gaseous InMe(NCO), name: (isocyanato)(methyl)indium by binary-encounter-Bethe (BEB) theory on G0W0 levels//ωB97X-D3(BJ) (remark: not checked against measurements) => σ_ion (total, electron impact, 10 eV) 0.218 Å², σ_ion (total, electron impact, 12 eV) 0.758 Å², σ_ion (total, electron impact, 15 eV) 1.88 Å², σ_ion (total, electron impact, 20 eV) 4.43 Å², σ_ion (total, electron impact, 30 eV) 8.08 Å², σ_ion (total, electron impact, 50 eV) 11.5 Å²
gaseous mmp, name: 1-methoxy-2-methyl-2-propoxyl radical by binary-encounter-Bethe (BEB) theory on G0W0 levels//ωB97X-D3(BJ) (remark: not checked against measurements) => σ_ion (total, electron impact, 10 eV) 0.00824 Å², σ_ion (total, electron impact, 12 eV) 0.317 Å², σ_ion (total, electron impact, 15 eV) 1.54 Å², σ_ion (total, electron impact, 20 eV) 5.10 Å², σ_ion (total, electron impact, 30 eV) 10.8 Å², σ_ion (total, electron impact, 50 eV) 15.8 Å²